Simulation summary

When Zr2GeSiO8 in Pmmm is calculated with HSE03, the theoretical direct band gap is 2.838 eV.

When Pb5SSe4 in Immm (uniaxially strained by +3.6% along [001]) is calculated with LDA (VWN) (remark: doubtful: the gap is so narrow that the bands may be crossed or inverted), the theoretical direct band gap is 0.255 eV.